{"formula": "amorphous SiO₂ surface bearing 4.1 OH groups per nm²", "case": "reaction OH* + PhSH → SPh* + H2O (PhSH = benzenethiol), supercell area 1.45 nm², p_gas = 10 Pa", "xc": "transition-state theory on ωB97M-V//r²SCAN+rVV10", "remark": "not checked against measurements; one patch of a glass that a learned potential made; the slab has a lower form", "Arrhenius activation energy for product desorption into the gas phase at 250 °C [eV]": 0.16, "250 °C desorption rate constant of the gaseous product, as log10(k/s⁻¹)": 12.9}